Simulation summary

Ba2InAlTe5 in Cmc21 / r2SCAN + spin-orbit coupling / valence spin splitting: 0.00 meV / valence spin splitting coefficient α: 0.08 eV Å / conduction spin splitting: 15 meV
HfCoSi in Pnma / DFT (r2SCAN) / plasma frequency: 1.83 eV / rms Fermi velocity: 2.12 ×10⁵ m/s / resistivity times mean free path: 33.5 ×10⁻¹⁶ Ω m² / lowest plasma frequency: 1.79 eV / highest plasma frequency: 1.88 eV / resistivity times mean free path along best axis: 31.0 ×10⁻¹⁶ Ω m²